{"compound": "NbAgK2S4", "space_group": "Fddd, orthorhombic", "method": "r2SCAN+rVV10 shifted to the HSE06 gap", "calculated E_onset − E_g [eV]": 0.18, "lowest photon energy with direct absorption coefficient α_dir ≥ 10 μm⁻¹ [eV]": 3.27, "α_direct at λ = 589 nm [per μm]": 0.00, "theoretical maximum power conversion efficiency of a 0.5 μm thick solar cell from direct absorption [%]": 8.2}
{"compound": "alpha-UO4H2", "method": "r2SCAN+rVV10 shifted to the HSE06 gap", "lowest photon energy with direct absorption coefficient α_dir ≥ 1 μm⁻¹ [eV]": 4.32, "calculated E_onset − E_g [eV]": 0.41, "lowest photon energy with direct absorption coefficient α_dir ≥ 10 μm⁻¹ [eV]": 4.59, "α_direct at λ = 589 nm [per μm]": 0.00, "theoretical maximum power conversion efficiency of a 0.5 μm thick solar cell from direct absorption [%]": 0.0}
{"compound": "NbCrRa2O6", "space_group": "Fm-3m, cubic", "method": "r2SCAN+U", "mean Bader atomic volume of radium [Å^3]": 22.8, "mean Bader atomic volume of chromium [Å^3]": 8.2, "mean Bader atomic volume of niobium [Å^3]": 9.0, "mean Bader atomic volume of oxygen [Å^3]": 12.3}
{"compound": "Sn2La6AsSe3", "space_group": "C2/m, monoclinic", "method": "r2SCAN+rVV10", "worst-axis resistivity scaling figure of merit ρ_0 × λ [×10⁻¹⁶ Ω m²]": 54.9}
{"compound": "C10H9FN2O4", "space_group": "P-1, triclinic", "method": "r2SCAN+rVV10", "mean Bader atomic volume of carbon [Å^3]": 8.3, "mean Bader atomic volume of hydrogen [Å^3]": 5.6, "mean Bader atomic volume of oxygen [Å^3]": 15.3, "mean Bader atomic volume of nitrogen [Å^3]": 8.7, "mean Bader atomic volume of fluorine [Å^3]": 15.1}
{"compound": "FeEuSr2O5", "space_group": "Fmmm, orthorhombic", "method": "r2SCAN+U", "VB1–VB2 splitting in the spin channel of the VBM [eV]": 0.10}
{"compound": "C14H22N8O12", "space_group": "P-1", "method": "r2SCAN+rVV10", "volume per atom [Å³/atom]": 8}
{"compound": "In5AgCa2", "space_group": "Cmcm, orthorhombic", "method": "r²SCAN", "bandwidth of hyperbolic dispersion [eV]": 0.00, "avg. Im ε_inter for λ from 800 to 2500 nm": 43}